{"compound": "CoNi7", "space_group": "P21/m, No. 11", "method": "r2SCAN meta-GGA", "formation enthalpy [eV atom⁻¹]": 0.03}
{"compound": "MgAs2O6", "space_group": "Pbcn, No. 60", "method": "HSE06 hybrid DFT", "formation enthalpy [eV atom⁻¹]": -1.64}
{"compound": "NaCdIn2(PO4)3", "space_group": "C2/c", "method": "r2SCAN+rVV10", "formation enthalpy [eV atom⁻¹]": -2.30}
{"compound": "KFeAs2O7", "space_group": "P21/c", "method": "r2SCAN+U", "formation enthalpy [eV atom⁻¹]": -1.67}
{"compound": "Ti2TaO2N", "space_group": "Pmm2, No. 25", "method": "r2SCAN meta-GGA", "formation enthalpy [eV atom⁻¹]": -2.30}
{"compound": "Zn2Ta2NF11", "space_group": "Cmmm, No. 65", "method": "HSE06 hybrid DFT", "formation enthalpy [eV atom⁻¹]": -2.82}
{"compound": "ordered Ge0.1Si0.9", "space_group": "C2221, No. 20", "method": "r2SCAN+rVV10", "formation enthalpy [eV atom⁻¹]": 0.05}
{"compound": "Sc3GeSe2", "space_group": "Immm, No. 71", "method": "r2SCAN meta-GGA", "formation enthalpy [eV atom⁻¹]": -1.60}
{"compound": "Rh2CoSi", "space_group": "Fm-3m, No. 225", "method": "r2SCAN meta-GGA", "formation enthalpy [eV atom⁻¹]": -0.47}
{"compound": "Ba3Ni17Ga10", "space_group": "P-3m1, No. 164", "method": "r2SCAN meta-GGA", "formation enthalpy [eV atom⁻¹]": -0.31}
{"compound": "LuCdAsSe", "space_group": "P63mc, No. 186", "method": "r2SCAN+rVV10", "formation enthalpy [eV atom⁻¹]": -1.19}
{"compound": "Tl2ThBr6", "space_group": "P21/c, No. 14", "method": "r2SCAN+rVV10", "formation enthalpy [eV atom⁻¹]": -1.54}
{"compound": "Ca3IrC4", "space_group": "C2/m, No. 12", "system": "spin polarization neglected", "method": "r2SCAN+rVV10", "formation enthalpy [eV atom⁻¹]": -0.28}
{"compound": "SrThNi4Ge2As2", "space_group": "P4/mmm, No. 123", "method": "r2SCAN meta-GGA", "formation enthalpy [eV atom⁻¹]": -0.73}
{"compound": "TiMoGa6", "space_group": "Cmmm", "method": "r2SCAN meta-GGA", "formation enthalpy [eV atom⁻¹]": -0.27}
{"compound": "KSr2Ni5Ge5", "space_group": "Amm2, No. 38", "method": "r2SCAN+rVV10", "formation enthalpy [eV atom⁻¹]": -0.35}